otherwise H-covered Si(001)-2×1 with rebonded SB steps, reaction Si(SiH3)4(g) → Si(SiH3)3* + SiH3* (dissociative adsorption) at two neighbouring rebonded atoms at a step's foot (bare Si and bare Si), 4.73 nm² cell
functional: r2SCAN+rVV10
zero-point correction to the activation barrier (from the adsorbed state): -0.03 eV
zero-point correction to the transition-state energy (relative to the separated reactants): -0.04 eV
zero-point correction to the adsorption energy before reaction: -0.01 eV
zero-point correction to the reaction energy (from the separated reactants to the product): 0.02 eV

GaN(0001) with co-adsorbed H on surrounding sites, reaction Mg(C5H5)2(g) + NH2* → NH(MgC5H5)* + C5H6(g) (exchange with a surface group; the two bonds swap partners) at a surface Ga atom, 0.75 ML H coverage, H on an adjacent Ga, 1.05 nm² surface cell
functional: r2SCAN+rVV10
remark: the surface rearranged as it relaxed
zero-point correction to the activation barrier (from an intermediate): -0.19 eV
zero-point correction to the transition-state energy (relative to the separated reactants): -0.17 eV
zero-point correction to the adsorption energy before reaction: 0.02 eV
zero-point correction to the reaction energy (from the separated reactants to the separated products): -0.07 eV

F-terminated α-cristobalite SiO$_2$(101) (4.9 F nm⁻²), etch step (*O)SiF3 + HF(g) → *OH + SiF4(g) (HF breaking the last Si-O back bond; once the site has reacted with 2 HF), 1.63 nm² surface cell
functional: r2SCAN+rVV10
zero-point correction to the activation barrier (from the adsorbed state): -0.07 eV
zero-point correction to the transition-state energy (relative to the separated reactants): 0.00 eV
zero-point correction to the adsorption energy before reaction: 0.08 eV
zero-point correction to the reaction energy (from the separated reactants to the separated products): 0.07 eV

Si$_{0.5}$Ge$_{0.5}$(100)-(2×1):H (one H per dimer atom), etch step (*GeH)(*Si)2SiF + HF(g) → (*GeH)(*Si)SiF2 + *SiH (HF breaking the Si-Si back bond), scission of the 2.36 Å bond at the Si center initially coordinated by one F (1.62 Å), two Si (2.35, 2.36 Å) and one Ge (2.46 Å), 1.22 nm² cell
functional: r2SCAN+rVV10
remark: one random arrangement of the alloy
zero-point correction to the activation barrier (from the adsorbed state): -0.15 eV
zero-point correction to the transition-state energy (relative to the separated reactants): -0.08 eV
zero-point correction to the adsorption energy before reaction: 0.07 eV
zero-point correction to the reaction energy (from the separated reactants to the product): 0.03 eV

β-Si$_3$N$_4$(0001) slab with 6.0 NH$_2$ and 6.0 NH surface sites per nm², reaction N-SiH2(NEt2)* + NH2 → N-SiH(NEt2)* + NH3 (hydrogen abstraction by a radical; following N-H* + SiH2(NEt2)2 → N-SiH2(NEt2)* + HNEt2; the grafted Si is bonded to one NH of the surface), 1.50 nm² supercell
functional: r2SCAN+rVV10
zero-point correction to the activation barrier (from the adsorbed state): 0.00 eV
zero-point correction to the transition-state energy (relative to the separated reactants): 0.04 eV
zero-point correction to the reaction energy (from the separated reactants to the separated products): 0.16 eV

2×1-reconstructed clean Ge(001), reaction H2O(g) → OH* + H* (dissociative adsorption) at the two atoms of one dimer (bare Ge and bare Ge), 2.56 nm² surface cell
functional: r2SCAN+rVV10
zero-point correction to the activation barrier (from the adsorbed state): -0.16 eV
zero-point correction to the transition-state energy (relative to the separated reactants): -0.07 eV
zero-point correction to the adsorption energy before reaction: 0.09 eV
zero-point correction to the reaction energy (from the separated reactants to the product): -0.01 eV

clean InN(10-10), reaction Ge (adatom) + In (top layer) → Ge (top layer) + In (adatom) (an adatom's exchange into the top layer), 1.61 nm² cell
functional: r2SCAN+rVV10
zero-point correction to the activation barrier: 0.00 eV
zero-point correction to the reaction energy: 0.01 eV

amorphous HfO$_2$ with 6.7 OH/nm², reaction O-H* + Ta(NMe2)5 → O-Ta(NMe2)4* + HNMe2 (first ligand exchange), 1.19 nm² surface cell
functional: r2SCAN+rVV10
remark: a more strongly bound state lies off this path; one patch of a glass that a learned potential made
zero-point correction to the activation barrier (from the adsorbed state): -0.05 eV
zero-point correction to the adsorption energy before reaction: 0.01 eV

otherwise H-covered 4H-SiC(0001) with bilayer steps, reaction H(g) + CH3* → CH2* + H2(g) (abstraction by a radical) at a surface C atom at a step's edge, a neighbouring C bears H, 2.62 nm² cell
functional: r2SCAN+rVV10
zero-point correction to the activation barrier (from the adsorbed state): -0.08 eV
zero-point correction to the transition-state energy (relative to the separated reactants): -0.06 eV
zero-point correction to the adsorption energy before reaction: 0.02 eV
zero-point correction to the reaction energy (from the separated reactants to the separated products): -0.11 eV